Computed values

Q: What does r2SCAN give for the scandium silver indium sulfide ScAg₂InS₄ in P2/m?
A: The formation energy is -0.96 eV/atom.